At the HSE06 hybrid DFT level, B on Si's site next to S on C's site in 4H-SiC [P63mc] (4H polytype, charge 0, spin 1/2, on the hexagonal site of C and the hexagonal site of Si, about Cs symmetry, nucleus: B with 3 C at 1.69 Å and 1 S at 2.09 Å, part of the defect, 3.61 Å from the atom with the most spin) (remark: the cell is far too small for this state; sensitive to the k-mesh; in a test radical the isotropic part was over 25% off the all-electron value) shows a ¹¹B isotropic HFCC of 0.15 MHz and a ¹¹B anisotropic hyperfine constant b (A∥ = a + 2b) of 0.13 MHz.

At the HSE06 hybrid DFT level, the B–F complex (B$_\text{Si}$–F$_\text{O}$) in HfSiO$_{4}$ [I4$_{1}$/amd] (charge -1, spin 1/2, about Cs symmetry, nucleus: B with 3 O at 1.44 to 1.46 Å, part of the defect and with the most spin) (remark: this charge is never the stable one; in a test radical the isotropic part was over 25% off the all-electron value) shows a ¹¹B isotropic HFCC of 180 MHz and a ¹¹B anisotropic hyperfine constant b (A∥ = a + 2b) of 27.3 MHz.